ordered Sn₀.₂₅Ge₀.₃₇₅Si₀.₃₇₅ [Cm, #8]
functional: r2SCAN+rVV10
energy of formation: 0.1 eV/atom

MgCd₃SeTe₃ [Pmm2, #25], ε_[010] = -2%, uniaxial
functional: vdW-DF-cx
calculated smallest direct gap: 0.712 eV

La₄IrIn₃ [Pmm2, #25]
functional: r²SCAN
energy of formation: -0.6 eV/atom

RhSc₂AlS₆ [R3̄, #148]
functional: GGA-PBEsol
transverse speed of sound in a polycrystal: 3.278 km/s
elastic Debye temperature: 412.3 K